one In atom on freestanding graphene containing a 55-77 Stone-Wales defect, at its deepest site | r2SCAN+rVV10 (remark: the atom heals the defect; the spin state depends on the k-mesh) | Hirshfeld-partitioned spin magnetization on In: 0.00 Bohr magnetons | net spin magnetization: 0 Bohr magnetons